[r²SCAN+rVV10 shifted to the HSE06 gap] C15H11BrO2S (space group P-1): long-wavelength index of refraction = 1.90, optical dielectric constant = 3.62, refractive index at 589 nm = 1.99, Δn (long-wavelength limit) = 0.554, refractive-index anisotropy at 589 nm = 0.692, Abbe no. = 12
[r²SCAN shifted to the HSE06 gap] Cu₃VSe₂S₂ (space group Cmm2, #35): long-wavelength index of refraction = 2.76, optical dielectric constant = 7.62, refractive index at 589 nm = 3.28, Δn (long-wavelength limit) = 0.061, refractive-index anisotropy at 589 nm = 0.101, E_onset (direct absorption, α = 1/μm) = 2.35 eV
[r²SCAN shifted to the HSE06 gap] Mg6Bi2AsN (space group Fm-3m): long-wavelength index of refraction = 3.93, optical dielectric constant = 15.4, refractive index at 589 nm = 4.82, E_onset (direct absorption, α = 1/μm) = 0.86 eV, calculated E_onset − E_g = 0.11 eV, E_onset (direct absorption, α = 10/μm) = 1.71 eV
[r²SCAN+rVV10 shifted to the HSE06 gap] C₁₈H₁₂Cl₄ (space group P2₁/c, #14): long-wavelength index of refraction = 2.19, optical dielectric constant = 4.80, refractive index at 589 nm = 2.98, Δn (long-wavelength limit) = 1.101, refractive-index anisotropy at 589 nm = 2.422, E_onset (direct absorption, α = 1/μm) = 2.29 eV
[r²SCAN+rVV10 shifted to the HSE06 gap] Na₂AgU₂Se₆ (space group C2/m, #12): long-wavelength index of refraction = 3.37, optical dielectric constant = 11.4, refractive index at 589 nm = 2.76, Δn (long-wavelength limit) = 1.820, refractive-index anisotropy at 589 nm = 0.094, E_onset (direct absorption, α = 1/μm) = 0.52 eV
[r²SCAN+U shifted to the HSE06 gap] La₂Ni₂O₅ (space group C2/c, #15): long-wavelength index of refraction = 2.27, optical dielectric constant = 5.16, refractive index at 589 nm = 2.38, Δn (long-wavelength limit) = 0.077, refractive-index anisotropy at 589 nm = 0.109, Abbe no. = 14
[r²SCAN shifted to the HSE06 gap] CaHgO₂ (space group R-3m, #166): long-wavelength index of refraction = 2.00, optical dielectric constant = 4.00, refractive index at 589 nm = 2.06, Δn (long-wavelength limit) = 0.337, refractive-index anisotropy at 589 nm = 0.378, Abbe no. = 23
[r²SCAN shifted to the HSE06 gap+SOC] LiAuI2 (space group R-3m): long-wavelength index of refraction = 2.09, optical dielectric constant = 4.36, refractive index at 589 nm = 2.17, Δn (long-wavelength limit) = 0.452, refractive-index anisotropy at 589 nm = 0.520, Abbe no. = 18
[r²SCAN+rVV10 shifted to the HSE06 gap] Hg₂TlF (space group Pmmn, #59): long-wavelength index of refraction = 3.59, optical dielectric constant = 12.9, refractive index at 589 nm = 4.20, Δn (long-wavelength limit) = 0.462, refractive-index anisotropy at 589 nm = 1.449, E_onset (direct absorption, α = 1/μm) = 1.07 eV
[r²SCAN shifted to the HSE06 gap] NaScB14 (space group Imma): long-wavelength index of refraction = 3.03, optical dielectric constant = 9.19, refractive index at 589 nm = 3.47, Δn (long-wavelength limit) = 0.235, refractive-index anisotropy at 589 nm = 0.717, E_onset (direct absorption, α = 1/μm) = 2.16 eV
[r²SCAN shifted to the HSE06 gap] K₂SrZn₂H₈ (space group R-3m, #166): long-wavelength index of refraction = 1.83, optical dielectric constant = 3.35, refractive index at 589 nm = 1.88, Δn (long-wavelength limit) = 0.034, refractive-index anisotropy at 589 nm = 0.044, Abbe no. = 22
[r²SCAN+U shifted to the HSE06 gap] K₄PaU₃O₁₂ (space group Im-3m, #229): long-wavelength index of refraction = 1.98, optical dielectric constant = 3.92, refractive index at 589 nm = 2.03, Abbe no. = 30, E_onset (direct absorption, α = 1/μm) = 5.12 eV, calculated E_onset − E_g = 1.26 eV
[r²SCAN shifted to the HSE06 gap] ErTmO₂(CN₂) (space group P3m1, #156): long-wavelength index of refraction = 1.95, optical dielectric constant = 3.79, refractive index at 589 nm = 1.98, Δn (long-wavelength limit) = 0.334, refractive-index anisotropy at 589 nm = 0.364, Abbe no. = 40
[r²SCAN+rVV10 shifted to the HSE06 gap] Rb₂LaDyS₄ (space group P2/m, #10): long-wavelength index of refraction = 2.14, optical dielectric constant = 4.58, refractive index at 589 nm = 2.24, Δn (long-wavelength limit) = 0.099, refractive-index anisotropy at 589 nm = 0.125, Abbe no. = 15
[r²SCAN+rVV10 shifted to the HSE06 gap] CsRbAgCl₃ (space group P2₁/m, #11): long-wavelength index of refraction = 1.62, optical dielectric constant = 2.62, refractive index at 589 nm = 1.64, Δn (long-wavelength limit) = 0.016, refractive-index anisotropy at 589 nm = 0.019, Abbe no. = 38
[r²SCAN+rVV10 shifted to the HSE06 gap] Na₂HfI₆ (space group R-3, #148): long-wavelength index of refraction = 2.11, optical dielectric constant = 4.44, refractive index at 589 nm = 2.24, Δn (long-wavelength limit) = 0.018, refractive-index anisotropy at 589 nm = 0.032, Abbe no. = 9.7
[r²SCAN shifted to the HSE06 gap] CaLa₂F₈ (space group C2/m, #12): long-wavelength index of refraction = 1.56, optical dielectric constant = 2.43, refractive index at 589 nm = 1.57, Δn (long-wavelength limit) = 0.022, refractive-index anisotropy at 589 nm = 0.022, Abbe no. = 110
[r²SCAN+rVV10 shifted to the HSE06 gap] BiGaTe₃ (space group P2₁/m, #11): long-wavelength index of refraction = 3.52, optical dielectric constant = 12.4, refractive index at 589 nm = 4.32, Δn (long-wavelength limit) = 0.593, refractive-index anisotropy at 589 nm = 0.588, E_onset (direct absorption, α = 1/μm) = 1.13 eV
[r²SCAN shifted to the HSE06 gap+SOC] bismuth oxysulphide (space group C2/c, #15): long-wavelength index of refraction = 2.93, optical dielectric constant = 8.60, refractive index at 589 nm = 3.64, Δn (long-wavelength limit) = 0.450, refractive-index anisotropy at 589 nm = 1.073, E_onset (direct absorption, α = 1/μm) = 1.92 eV
[r²SCAN shifted to the HSE06 gap] Na₃Mg(CO₃)(PO₄) (space group P2₁/m, #11): long-wavelength index of refraction = 1.53, optical dielectric constant = 2.36, refractive index at 589 nm = 1.55, Δn (long-wavelength limit) = 0.071, refractive-index anisotropy at 589 nm = 0.075, Abbe no. = 74; vs experiment: refractive index = 1.546 (bradleyite, single crystal, at 589 nm)
[r²SCAN shifted to the HSE06 gap] La4O4Te3 (space group Amm2): long-wavelength index of refraction = 3.15, optical dielectric constant = 9.95, Δn (long-wavelength limit) = 1.778, refractive-index anisotropy at 589 nm = 0.214, E_onset (direct absorption, α = 1/μm) = 1.54 eV, calculated E_onset − E_g = 0.07 eV
[r²SCAN+rVV10 shifted to the HSE06 gap] Rb2PmHoS4 (space group P2/m): long-wavelength index of refraction = 2.16, optical dielectric constant = 4.66, refractive index at 589 nm = 2.26, Δn (long-wavelength limit) = 0.097, refractive-index anisotropy at 589 nm = 0.123, Abbe no. = 15
[r²SCAN+U shifted to the HSE06 gap] CrNb₃(PO₄)₆ (space group R3, #146): long-wavelength index of refraction = 1.79, optical dielectric constant = 3.19, refractive index at 589 nm = 1.83, Δn (long-wavelength limit) = 0.014, refractive-index anisotropy at 589 nm = 0.016, Abbe no. = 25
[r²SCAN+rVV10 shifted to the HSE06 gap] ScH2Cl3 (space group P63/mmc): long-wavelength index of refraction = 1.70, optical dielectric constant = 2.90, refractive index at 589 nm = 1.74, Δn (long-wavelength limit) = 0.111, refractive-index anisotropy at 589 nm = 0.121, Abbe no. = 27